* In₂O₃ with an amorphous structure, O atom (bonded to 3 In; 3.08 Å from the defect) at an O vacancy (charge +2; the missing O was bonded to 4 In; nearest metals In at 2.2 Å, In at 2.4 Å, In at 2.4 Å, In at 2.7 Å and In at 4.0 Å): r²SCAN (remark: such values missed their lab check; a learned potential made the glass) quadrupole coupling C_Q of ¹⁷O 4.66 MHz, field-gradient asymmetry η 0.27
* amorphous multicomponent oxide with In, Ga and Zn cations in a mole ratio of 2:1:1, O atom (neighbours Ga at 1.88 Å (which has 3 O), Ga at 2.03 Å (5 O), Zn at 2.18 Å (3 O), In at 2.23 Å (5 O); 2.46 Å from the defect) at an O vacancy holding one H (charge -1; as H on metal; the missing O was bonded to 2 Ga and 1 Zn; nearest metals Ga at 1.7 Å, Ga at 1.9 Å, Zn at 2.4 Å, Ga at 2.6 Å and Ga at 3.7 Å): LAK on r2SCAN geometries (remark: such values missed their lab check; a learned potential made the glass; the structure isn't a minimum in HSE06; metals trap two of the electrons, and in HSE06 such forms are almost never as stable as charge +1) quadrupole coupling C_Q of ¹⁷O -2.68 MHz, field-gradient asymmetry η 0.85